{"formula": "YGa2Al2", "sg": "I4/mmm", "xc": "r²SCAN", "real part of the relative permittivity at 633 nm": -5.3, "ε2 at 633 nm": 25}
{"formula": "NbInB2O6", "sg": "No. 31", "xc": "r²SCAN + spin-orbit coupling", "r2SCAN+SOC band gap [eV]": 2.65}
{"formula": "RbCoAsCl6", "sg": "C2", "xc": "HSE", "maximum absolute local magnetic moment on Co (atomic-sphere integration) [Bohr magnetons]": 2.69}
{"formula": "BiYbGeO5", "sg": "No. 61", "xc": "r²SCAN", "average partial charge on ytterbium by Bader partitioning [e]": 2.22, "average partial charge on bismuth by Bader partitioning [e]": 1.95, "average partial charge on germanium by Bader partitioning [e]": 2.45, "average partial charge on oxygen by Bader partitioning [e]": -1.32}
{"formula": "Sn4In4Mg3", "sg": "No. 12", "xc": "r²SCAN", "unscreened plasma frequency [eV]": 6.18, "rms band velocity at the Fermi level [×10⁵ m/s]": 9.62, "resistivity–mean free path product (ρλ) [×10⁻¹⁶ Ω m²]": 13.5, "lowest Drude plasma frequency [eV]": 5.28, "highest plasma frequency ωp in any direction [eV]": 7.16, "product of bulk resistivity and mean free path (ρ0λ) along the optimal axis [×10⁻¹⁶ Ω m²]": 10.8}
{"formula": "Zr6ZnSn", "sg": "Pm-3", "xc": "r²SCAN", "Zr 4d partial density of states at the Fermi level per eV per Zr atom": 1.14, "Zn 3d partial density of states at the Fermi level per eV per Zn atom": 0.027, "Sn 5s partial density of states at the Fermi level per eV per Sn atom": 0.035, "Sn 5p partial density of states at the Fermi level per eV per Sn atom": 0.33}
{"formula": "ScAgSrF6", "sg": "No. 163", "xc": "r²SCAN", "stiffness coefficient c11 [GPa]": 88.8, "stiffness coefficient c12 [GPa]": 62.7, "stiffness coefficient c13 [GPa]": 48.9, "stiffness coefficient c33 [GPa]": 52.6, "stiffness coefficient c44 [GPa]": 31.1, "stiffness coefficient c15 [GPa]": 4.5}
{"formula": "C15H12BrN3O", "sg": "No. 2", "xc": "r²SCAN+rVV10", "atomic volume [Å³/atom]": 9.8}
{"formula": "PdCd2Cl6", "sg": "No. 15", "xc": "r²SCAN+rVV10", "calculated direct gap Eg^dir [eV]": 1.94}
{"formula": "C3H7ClOSn", "sg": "No. 14", "xc": "HSE", "calculated energy gap [eV]": 4.11}
{"formula": "CuCaF4", "sg": "No. 88", "xc": "r²SCAN shifted to the HSE06 gap", "ordinary refractive index at 589 nm": 1.50, "refractive index along the c axis at 589 nm": 1.46}
{"formula": "GaMoZr2", "sg": "No. 123", "xc": "r²SCAN", "Zr 4d partial density of states at the Fermi level per eV per Zr atom": 0.47, "Mo 4d partial density of states at the Fermi level per eV per Mo atom": 0.81, "Ga 4s partial density of states at the Fermi level per eV per Ga atom": 0.013, "Ga 4p partial density of states at the Fermi level per eV per Ga atom": 0.36}
{"formula": "Al3Mn", "sg": "No. 139", "xc": "r²SCAN", "ħω_p (intraband, unscreened) [eV]": 3.99, "minimum Drude plasma frequency over polarization directions [eV]": 3.39, "lowest plasmon excitation energy [eV]": 17.28, "total solar absorptance of an opaque surface [%]": 39, "visible transmittance T_vis at a film thickness of 10 nm [%]": 12, "hyperbolic spectral bandwidth Δ(ħω) [eV]": 0.00}
{"formula": "Zn4Au3Pd", "sg": "No. 51", "xc": "r²SCAN", "ratio of absorption cross-section to particle volume for a small sphere suspended in water at wavelengths of 400 to 700 nm [μm²/μm³]": 26, "ratio of absorption cross-section to particle volume for a small sphere suspended in water at wavelengths of 700 to 1350 nm [μm²/μm³]": 0.87}
{"formula": "SrBi2O7B2", "sg": "No. 176", "xc": "r²SCAN+rVV10", "electron eff. mass (ab plane) [m0]": 2.6, "c-axis electron effective mass [m0]": 2.1}
{"formula": "Rb2H4TeO6", "sg": "C2/c", "xc": "r²SCAN+rVV10", "m*h (∥ [10−1]) [m0]": 42, "b-axis hole effective mass [m0]": 46}
{"formula": "Ca3N2", "sg": "R-3c", "xc": "r²SCAN", "EFG tensor eigenvalue Vzz for Ca [×10²¹ V/m²]": 6.33, "asymmetry parameter η of the Ca EFG tensor": 0.48, "size of the Ca NMR quadrupolar coupling CQ [MHz]": 6.24, "highest zero-field quadrupole resonance frequency of the Ca nuclei [MHz]": 1.31, "EFG tensor eigenvalue Vzz for N [×10²¹ V/m²]": 0.98, "asymmetry parameter η of the N EFG tensor": 0.00}
{"formula": "Cu3Pd2Eu", "sg": "No. 191", "xc": "r²SCAN", "interband contribution to ε2 at 3 eV": 11, "interband contribution to ε2 at 5 eV": 4.8}
{"formula": "alpha-Cu2P2O7", "sg": "C2/c", "xc": "r²SCAN shifted to the HSE06 gap", "refractive index in the long-wavelength limit": 1.74, "optical permittivity ε_opt": 3.04, "589 nm refractive index": 1.77, "long-wavelength birefringence": 0.191, "birefringence Δn at 589 nm": 0.220, "Abbe number": 32}
{"formula": "Tl2Dy2ZrSe6", "sg": "C2/m", "xc": "r²SCAN+rVV10 shifted to the HSE06 gap", "remark": "4f levels left out", "calculated E_onset − Eg [eV]": 0.71, "energy at which direct absorption first reaches 10 per micrometre [eV]": 2.72, "coefficient of direct absorption for 589 nm light [per μm]": 0.00, "ideal solar cell efficiency η (thickness L = 0.5 μm, direct absorption) [%]": 11.6}
{"formula": "Mg4NiO5", "sg": "C2/m", "xc": "r²SCAN+U", "bulk modulus K [GPa]": 175}
{"formula": "MnSr5N5", "sg": "No. 12", "xc": "r²SCAN", "EFG tensor eigenvalue Vzz for Mn [×10²¹ V/m²]": 3.79, "asymmetry parameter η of the Mn EFG tensor": 0.85, "size of the Mn NMR quadrupolar coupling CQ [MHz]": 30.3, "highest zero-field quadrupole resonance frequency of the Mn nuclei [MHz]": 8.19}
{"formula": "U2NaCsO7", "sg": "No. 123", "xc": "r²SCAN", "formation energy relative to the convex hull [meV/atom]": 56, "atomization energy per atom [eV atom⁻¹]": 5.94, "mass per unit volume [g cm⁻³]": 6.30, "heat of formation with spin-orbit effects included [eV atom⁻¹]": -3.017}
{"formula": "Ti4V4Mo3", "sg": "C2/m", "xc": "r²SCAN", "unscreened plasma frequency [eV]": 2.60, "rms band velocity at the Fermi level [×10⁵ m/s]": 1.92, "resistivity–mean free path product (ρλ) [×10⁻¹⁶ Ω m²]": 15.7, "lowest Drude plasma frequency [eV]": 1.72, "highest plasma frequency ωp in any direction [eV]": 3.36, "product of bulk resistivity and mean free path (ρ0λ) along the optimal axis [×10⁻¹⁶ Ω m²]": 9.91}
{"formula": "ScHf2Al3", "sg": "Imma", "xc": "r²SCAN", "unscreened plasma frequency [eV]": 4.11, "rms band velocity at the Fermi level [×10⁵ m/s]": 4.21, "resistivity–mean free path product (ρλ) [×10⁻¹⁶ Ω m²]": 13.3, "lowest Drude plasma frequency [eV]": 3.76, "highest plasma frequency ωp in any direction [eV]": 4.31, "product of bulk resistivity and mean free path (ρ0λ) along the optimal axis [×10⁻¹⁶ Ω m²]": 11.7}
{"formula": "PdRh5V3", "sg": "No. 193", "xc": "r²SCAN", "V 3d partial density of states at the Fermi level per eV per V atom": 1.04, "Rh 4d partial density of states at the Fermi level per eV per Rh atom": 0.60, "Pd 4d partial density of states at the Fermi level per eV per Pd atom": 0.41}
{"formula": "Sn2Nb4C", "sg": "No. 55", "xc": "r²SCAN", "ratio of absorption cross-section to particle volume for a small sphere suspended in water at wavelengths of 400 to 700 nm [μm²/μm³]": 13, "ratio of absorption cross-section to particle volume for a small sphere suspended in water at wavelengths of 700 to 1350 nm [μm²/μm³]": 4.9}
{"formula": "Ga2NbHf3", "sg": "No. 65", "xc": "r²SCAN", "interband ε2 averaged over 800–2500 nm": 35}
{"formula": "Nb2TeSe8", "sg": "No. 97", "xc": "HSE", "calculated band gap including spin-orbit coupling [eV]": 0.00}
{"formula": "CoY2P", "sg": "No. 38", "xc": "r²SCAN", "EFG tensor eigenvalue Vzz for Co [×10²¹ V/m²]": 3.09, "asymmetry parameter η of the Co EFG tensor": 0.86, "size of the Co NMR quadrupolar coupling CQ [MHz]": 31.4, "highest zero-field quadrupole resonance frequency of the Co nuclei [MHz]": 6.19, "EFG tensor eigenvalue Vzz for P [×10²¹ V/m²]": -2.44, "asymmetry parameter η of the P EFG tensor": 0.09}
{"formula": "Ga4Ni2Co", "sg": "No. 139", "xc": "r²SCAN", "shear modulus G [GPa]": 65.0, "Young's modulus of elasticity [GPa]": 170, "Poisson's ratio": 0.31, "mass per unit volume [g cm⁻³]": 8.19, "bulk modulus −V(∂P/∂V) [GPa]": 150, "AU": 1.4}
{"formula": "C10H8N2O2", "sg": "Pc", "xc": "r²SCAN+rVV10 shifted to the HSE06 gap", "energy at which direct absorption first reaches 1 per micrometre [eV]": 4.08, "calculated E_onset − Eg [eV]": 0.01, "energy at which direct absorption first reaches 10 per micrometre [eV]": 4.15, "coefficient of direct absorption for 589 nm light [per μm]": 0.00, "ideal solar cell efficiency η (thickness L = 0.5 μm, direct absorption) [%]": 0.0}